We ran PBEsol on YCd2AsO6 (space group R3) and found that its hole mass (harmonic mean over directions) is 2.679 m_e, its shear modulus (Hill average) is 71.38 GPa, its Young's modulus (Hill average) is 186.1 GPa, its elastic constant C11 is 298.9 GPa and its elastic constant C12 is 135.6 GPa.
We ran r2SCAN+D3(BJ)-ATM on KNaSbH (space group P3m1) and found that its hole mass (harmonic mean over directions) is 0.706 m_e.
We ran TASK on Y<sub>4</sub>SeS<sub>3</sub>Te<sub>2</sub> (space group C2) and found that its hole mass (harmonic mean over directions) is 0.508 m_e.
We ran PBEsol on InGeO<sub>3</sub> (space group P-31m) and found that its hole mass (harmonic mean over directions) is 0.805 m_e, its shear modulus (Hill average) is 43.39 GPa, its Young's modulus (Hill average) is 114.8 GPa, its elastic constant C11 is 207.0 GPa, its elastic constant C12 is 84.60 GPa and its elastic constant C13 is 67.77 GPa.
When CaMgBiCl (space group R-3m) is calculated with rVV10, the hole mass (harmonic mean over directions) is 0.271 m_e, the shear modulus (Hill average) is 19.68 GPa, the Young's modulus (Hill average) is 50.31 GPa, the elastic constant C11 is 60.67 GPa and the elastic constant C12 is 27.91 GPa.
We ran optB88-vdW on CdPb<sub>5</sub>S<sub>2</sub>Se<sub>4</sub> (space group P1) (remark: doubtful) and found that its hole mass (harmonic mean over directions) is 0.227 m_e.
We ran TASK on CdZnAl<sub>4</sub>O<sub>8</sub> (space group F-43m) and found that its hole mass (harmonic mean over directions) is 1.007 m_e.
We ran LDA on GeSi9 (space group I-4) and found that its hole mass (harmonic mean over directions) is 0.210 m_e.